Calculated properties

Pd2P in Fm-3m was studied in AM05 (remark: doubtful: it includes the strain energy of another functional's geometry), where its formation enthalpy equals -0.4 eV per atom.
Within SOGGA, Ba2MgSeO6 in Fm-3m (remark: doubtful: it includes the strain energy of another functional's geometry) is found to have a formation enthalpy of -2.2 eV per atom.
Au6RhZr2 in C2/m was studied in HSE06 (remark: doubtful: it includes the strain energy of another functional's geometry), where its formation enthalpy equals -0.5 eV per atom.
Pd8Ir in I4/mmm was studied in SevenNet-0 (machine-learned potential), where its formation enthalpy equals 0.1 eV per atom.
Within SevenNet-0 (machine-learned potential), Nb2BAs in P63/mmc is found to have a formation enthalpy of -0.7 eV per atom.
PbSn2HgTe4 in P2/m was studied in PBEsol, where its formation enthalpy equals -0.2 eV per atom.
Within rMS-RPBEl, ZnMo2Ti3 in P4/mmm (remark: doubtful: it includes the strain energy of another functional's geometry) is found to have a formation enthalpy of -0.1 eV per atom.
Within WC, AlHf3P in Cmcm (remark: doubtful: it includes the strain energy of another functional's geometry) is found to have a formation enthalpy of -0.7 eV per atom.